Simulation summary

formula  case  theory  remark  charge-state transition level (4−/3−) referenced to the VBM [eV]
alpha-aluminium oxide  Ca–C defect pair (Ca(Al)–C(Al))  PBE0  C_Al–Ca_Al(-4) has rearranged away from the named sites; the host may rearrange around C_Al–Ca_Al(-4); C_Al–Ca_Al(-4) may not be converged  7.39